Within MACE-MPA-0+D3(BJ) (machine-learned potential), trigonal Cl6 Cs1 Ga1 Pb1 in P312 (remark: without LO-TO splitting) is found to have a top optical phonon of 274 cm-1.
Within DFT (r2SCAN), tetragonal Al1 Au1 S4 Sn1 in I-4 (remark: without LO-TO splitting) is found to have a top optical phonon of 441 cm-1.
Heusler MgPd2In was studied in DFT (r2SCAN) (remark: without LO-TO splitting), where its top optical phonon equals 246 cm-1.
monoclinic Cd1 Se2 Te2 Zn3 in Pm (-1.2% biaxial strain parallel to (010)) was studied in hybrid DFT (HSE06) (remark: without LO-TO splitting), where its top optical phonon equals 213 cm-1.